Simulation summary

Na interstitial in a-Zr₂Al₂O₇, EF at midgap; DFT (r2SCAN) (remark: not checked against measurements; a learned potential made the glass); thermodynamically stable charge state 1 e
La_i in CDO (SiCOH), CH3/Si = 2/3, EF at midgap; DD-PBE0 on r2SCAN geometries (remark: not checked against measurements; the glass is a bond-switching model; a higher charge may be more stable); thermodynamically stable charge state 1 e
hexagonal silicon carbide [P6₃mc, No. 186], Ti substituting for Si at the 90° Si-core basal Shockley partial, 4H polytype, Burgers vector 1/3⟨1-100⟩, line along ⟨11-20⟩, glide plane (0001), core structure: glide set, with the single-period reconstruction, one defect per 12.3 Å of line; HSE06 on r2SCAN geometries (remark: not checked against measurements); most stable charge state at the dislocation core with the Fermi level at mid-gap 0.00 e; thermodynamically stable defect charge state in bulk, midgap Fermi level 0.00 e; Fermi level above the bulk VBM at which the defect at the core changes between charge states +2 and +1 0.98 eV; Fermi level above the bulk VBM at which the defect at the core changes between charge states +1 and 0 1.18 eV; Fermi level above the bulk VBM at which the defect in the bulk changes between charge states 0 and -1 3.00 eV
cubic silicon [Fd3̄m, No. 227], zinc interstitial at the 30° Shockley partial, Burgers vector 1/6⟨112⟩, line along ⟨110⟩, glide plane (111), core structure: glide set, with its core atoms paired along the line, one defect per 15.4 Å of line; HSE06 on r2SCAN geometries (remark: not checked against measurements); most stable charge state at the dislocation core with the Fermi level at mid-gap 0.00 e; thermodynamically stable defect charge state in bulk, midgap Fermi level 1 e; Fermi level above the bulk VBM at which the defect at the core changes between charge states +1 and 0 0.27 eV; Fermi level above the bulk VBM at which the defect in the bulk changes between charge states +2 and +1 0.34 eV; Fermi level above the bulk VBM at which the defect in the bulk changes between charge states +1 and 0 0.74 eV
an extra K atom in amorphous silicon oxycarbide with 9% C and no H, Fermi level at mid-gap; PBEsol on r2SCAN geometries (remark: not checked against measurements; the glass is a bond-switching model); thermodynamically stable charge state 1 e
an extra Cs atom in organosilicate glass (SiCOH) with two methyl groups to three Si, Fermi level at mid-gap; DFT (r2SCAN) (remark: not checked against measurements; the glass is a bond-switching model); thermodynamically stable charge state 1 e
Y_i in CDO (SiCOH), CH3/Si = 2/3, EF at midgap; r2SCAN+rVV10 on r2SCAN geometries (remark: not checked against measurements; the glass is a bond-switching model; a higher charge may be more stable); thermodynamically stable charge state 1 e
additional Cs atom in F-doped silica glass (SiOF) with 7% F, EF at midgap; PBEsol on r2SCAN geometries (remark: not checked against measurements; the glass is a bond-switching model); thermodynamically stable charge state 1 e
K interstitial in a-La₂Si₂O₇, EF at midgap; HSE06 on r2SCAN geometries (remark: not checked against measurements; a learned potential made the glass); thermodynamically stable charge state 1 e
interstitial Zn in phosphosilicate glass, one P to every eight Si, EF at midgap; r2SCAN+rVV10 on r2SCAN geometries (remark: not checked against measurements; the glass is a bond-switching model; no lower charge was tried); thermodynamically stable charge state 0.00 e
an extra Zn atom in silicon-rich hydrogenated amorphous silicon nitride (SiN:H) with 13% H, Fermi level at mid-gap; HSE06 on r2SCAN geometries (remark: not checked against measurements; the glass is a bond-switching model; no lower charge was tried); thermodynamically stable charge state 0.00 e
Na interstitial in a-InGaZnO₄, EF at midgap; DD-PBE0 on r2SCAN geometries (remark: not checked against measurements; a learned potential made the glass); thermodynamically stable charge state 1 e
an extra Li atom in fluorosilicate glass (SiOF) with 7% F, Fermi level at mid-gap; HSE06 on r2SCAN geometries (remark: not checked against measurements; the glass is a bond-switching model); thermodynamically stable charge state 1 e
one Sb interstitial in carbon-doped oxide (SiCOH) with one in four bridges being CH₂, EF at midgap; HSE06 on r2SCAN geometries (remark: not checked against measurements; the glass is a bond-switching model); thermodynamically stable charge state 0.00 e
cubic gallium arsenide [F4̄3m, No. 216], Ga-core 90° Shockley partial with Ga on the As site,, Burgers vector 1/6⟨112⟩, line along ⟨110⟩, glide plane (111), core structure: glide set, with the double-period reconstruction, one defect per 16.0 Å of line; HSE06 on r2SCAN geometries (remark: not checked against measurements); most stable charge state at the dislocation core with the Fermi level at mid-gap 0.00 e; thermodynamically stable defect charge state in bulk, midgap Fermi level -1 e; Fermi level above the bulk VBM at which the defect at the core changes between charge states +2 and 0 0.54 eV; Fermi level above the bulk VBM at which the defect in the bulk changes between charge states +1 and 0 0.13 eV; Fermi level above the bulk VBM at which the defect in the bulk changes between charge states 0 and -1 0.33 eV; Fermi level above the bulk VBM at which the defect in the bulk changes between charge states -1 and -2 0.73 eV
an extra Mn atom in amorphous SiO2, Fermi level at mid-gap; r2SCAN+rVV10 on r2SCAN geometries (remark: not checked against measurements; a learned potential made the glass); thermodynamically stable charge state 1 e
Mg interstitial in a-TiO₂, EF at midgap; DFT (r2SCAN) (remark: not checked against measurements; a learned potential made the glass); thermodynamically stable charge state 2 e
an extra Mg atom in amorphous InGaZnO4, Fermi level at mid-gap; HSE06 on r2SCAN geometries (remark: not checked against measurements; a learned potential made the glass); thermodynamically stable charge state 2 e
single Li impurity atom in low-density glassy SiO₂, EF at midgap; PBEsol on r2SCAN geometries (remark: not checked against measurements; the glass is a bond-switching model); thermodynamically stable charge state 1 e
an extra Ga atom in organosilicate glass (SiCOH) with CH2 as a quarter of its bridges, Fermi level at mid-gap; HSE06 on r2SCAN geometries (remark: not checked against measurements; the glass is a bond-switching model); thermodynamically stable charge state 1 e
Co interstitial in a-HfSiO₄, EF at midgap; HSE06 on r2SCAN geometries (remark: not checked against measurements; a learned potential made the glass); thermodynamically stable charge state 2 e
single Rb atom inserted into an amorphous SiN:H network with 20 at.% H, EF at midgap; DFT (r2SCAN) (remark: not checked against measurements; the glass is a bond-switching model; the guest binds to a flaw of the glass in some cells); thermodynamically stable charge state 1 e
Ag interstitial in a-Na₂Si₂O₅, EF at midgap; HSE06 on r2SCAN geometries (remark: not checked against measurements; a learned potential made the glass); thermodynamically stable charge state 1 e
Na interstitial in a-Ta₂O₅, EF at midgap; DFT (r2SCAN) (remark: not checked against measurements; a learned potential made the glass); thermodynamically stable charge state 1 e